DFT results

- Cd(O2)Cl2 (space group C2/m): r2SCAN+rVV10 shifted to the HSE06 gap onset of direct absorption at 1 per μm 4.97 eV, calculated onset above band gap 0.04 eV, onset of direct absorption at 10 per μm 5.12 eV, direct absorption at 589 nm 0.00 per μm, efficiency of an ideal solar cell 0.5 μm thick by direct absorption 0.0 %
- Ba2Ni3CuSi2 (space group P3m1): r2SCAN meta-GGA electrons per atom (filled shells, Si 3p) 3.6, band centre from the Fermi level (filled shells, Si 3p) -3.23 eV
- Ti4Fe8GeSi3 (space group R-3m): r2SCAN meta-GGA elastic constant (C11) 465 GPa, elastic constant (C12) 136 GPa, elastic constant (C13) 138 GPa, elastic constant (C33) 462 GPa, elastic constant (C44) 168 GPa, elastic constant (C14) -3.2 GPa
- Co5Ni6Rh (space group Cmmm): r2SCAN meta-GGA mean Bader basin volume (Co) 10.5 Å³, mean Bader basin volume (Ni) 10.8 Å³, mean Bader basin volume (Rh) 14.4 Å³